{"formula": "amorphous InGaZnO4 (cooled at 270 K/ps)", "case": "Zn atom (bonded to 4 O at 1.87 to 2.09 Å), defect-free, quenched sample 4", "xc": "HSE06 on r2SCAN geometries", "remark": "such values missed their lab check; a learned potential made the glass", "C_Q (e²qQ/h) of ⁶⁷Zn [MHz]": 34.9}